DFT results

| Formula | Symmetry | Functional | Energy of mixing from B5N4P and Al5N4P in the Imm2 structure [meV/atom] |
|---|---|---|---|
| AlB4N4P | #8 | r²SCAN | 53.12 |